Crystal & Space group & Functional & Result \\
\hline
LiBaPO4 & P63 & TASK & calculated E$_{g}$ 7.61 eV \\
Al$_{4}$Gd$_{2}$La & No. 71 & r²SCAN & volumetric mass density 5.20 g cm⁻³; signed distance to the hull of all other phases (positive above) 58 meV per atom; crystal binding energy relative to isolated atoms 4.22 eV per atom; electronic DOS g(E$_{F}$) 0.67 per eV per atom \\